Calculated properties

With MACE-MPA-0 (machine-learned potential), we obtain for W₅MoN₆ (P3m1) (under biaxial strain of +1% in the (0001) plane) an E(ε) − E(0) of 2.523 meV atom⁻¹ and an average in-plane stress (tensile positive) of 3.331 GPa. With PET-OMat-S (machine-learned potential), we obtain for SrHg2Ga2 (P4/nmm) (+2% biaxial strain in the (110) plane, other dimensions held) an E(ε) − E(0) of 5.581 meV atom⁻¹ and an average in-plane stress (tensile positive) of 1.693 GPa. Calculations on Pd₄Cu₃Sn₂ (C2/m) (under biaxial strain of +2% in the (100) plane) with SevenNet-l3i5 (machine-learned potential) yield an E(ε) − E(0) of 6.034 meV atom⁻¹ and an average in-plane stress (tensile positive) of 3.102 GPa. Calculations on LaYFe₂CSi₂ (Cm) (under uniaxial strain of +1.2% in the [010] direction) with SevenNet-0 (machine-learned potential) yield an E(ε) − E(0) of 0.849 meV atom⁻¹ and a uniaxial stress σ (positive in tension) of 1.390 GPa. With SevenNet-l3i5 (machine-learned potential), we obtain for 6H-Ba₃SrTa₂O₉ (under biaxial strain of +1.6% in the (0001) plane) an E(ε) − E(0) of 4.211 meV atom⁻¹ and an average in-plane stress (tensile positive) of 2.435 GPa. With r²SCAN+rVV10, we obtain for NiAs-type BaO (P63/mmc) (-0.8% biaxial strain in the (11-20) plane) an E(ε) − E(0) of 1.301 meV atom⁻¹ and an average in-plane stress (tensile positive) of -1.097 GPa. Calculations on Ni₃In₄Sn (P4mm) (under uniaxial strain of +0.75% in the [110] direction) with DFT (PBEsol) yield an E(ε) − E(0) of 0.242 meV atom⁻¹ and a uniaxial stress σ (positive in tension) of 0.703 GPa. Calculations on HfZrTi₂O₈ (Cm) ((001) plane strained biaxially by -2.4%, remaining dimensions unchanged) with SevenNet-l3i5 (machine-learned potential) yield an E(ε) − E(0) of 16.17 meV atom⁻¹ and an average in-plane stress (tensile positive) of -8.608 GPa. With DFT (r2SCAN), we obtain for NiAg₅In₄ (C2/m) ((001) plane strained biaxially by +2.4%, remaining dimensions unchanged) (remark: doubtful) an E(ε) − E(0) of 10.76 meV atom⁻¹. With DFT (PBEsol), we obtain for Mg₆Zn₃HgS₂Te₈ (Cm) ((100) plane strained biaxially by +2%, remaining dimensions unchanged) an E(ε) − E(0) of 6.628 meV atom⁻¹ and an average in-plane stress (tensile positive) of 1.711 GPa. With EAM (force field), we obtain for Fe₂Co₉Pd (P3m1) (under uniaxial strain of +1% in the [0001] direction) an E(ε) − E(0) of 0.881 meV atom⁻¹ and a uniaxial stress σ (positive in tension) of 2.418 GPa. Calculations on In2Al2BP5 (Cm) (-2.4% biaxial strain in the (010) plane) with DFT (r2SCAN) yield an E(ε) − E(0) of 14.62 meV atom⁻¹ and an average in-plane stress (tensile positive) of -4.798 GPa.